Calculated properties

With r²SCAN+rVV10, we obtain for a Cu2WS4(001) (I-42m)/BP(110) (F-43m) junction a work of separation per unit area of 0.281 J/m², a closest atomic contact across the interface of 1.95 Å and an interface dipole of -0.583 eV.

With r²SCAN+rVV10 with HSE06 band edges, we obtain for Fm-3m KCl(110) on R-3m RbLaO2(0001), fit 3 a barrier height for holes going from KCl to RbLaO2 of -4.51 eV and a barrier height for electrons going from RbLaO2 to KCl of -2.66 eV.

With r²SCAN+rVV10 with HSE06 band edges, we obtain for RbYS2(10-14) (R-3m) with a PrBr3(10-10) (P63/m) overlayer (remark: 4f levels left out) a barrier height for holes going from PrBr3 to RbYS2 of -1.10 eV and a barrier height for electrons going from RbYS2 to PrBr3 of -0.0116 eV.

With r²SCAN+rVV10, we obtain for P63mc AlN(11-20) on Pnma Sr2Sn(100) a work of separation per unit area of 0.916 J/m², a closest atomic contact across the interface of 2.53 Å and an interface dipole of 1.18 eV.

Calculations on tetragonal Al1 C6 O2 Ta6 in P-4m2, no. 115 with DFT-r2SCAN yield an atomic volume of 11.2 A^3/atom.

With r²SCAN+rVV10, we obtain for In2Se3-tet on HfNBr an interlayer binding energy of 12.5 meV/Å^2, a van der Waals gap of 3.56 Å and an interface dipole of 0.0569 eV.

Calculations on P21/c HfO2(10-1) on P3121 Se(10-10) with r²SCAN+rVV10 yield a work of separation per unit area of 0.501 J/m², a closest atomic contact across the interface of 2.33 Å and an interface dipole of 0.360 eV.

Calculations on Te(10-10) (P3121) with a SrO(100) (Fm-3m) overlayer with r²SCAN+rVV10 with HSE06 band edges yield a barrier height for holes going from SrO to Te of -1.69 eV and a barrier height for electrons going from Te to SrO of 2.67 eV.